Simulation summary

[DFT (r2SCAN)] silicon carbodiimide nitride (space group Aea2), substitutional tungsten on the silicon site (W_Si) (remark: the spin is unsure): unpaired electrons (charge +2) = 0.0, unpaired electrons (charge +1) = 1, unpaired electrons (charge 0) = 2, unpaired electrons (charge -2) = 0.0, unpaired electrons (charge -3) = 1, unpaired electrons (charge -4) = 0.0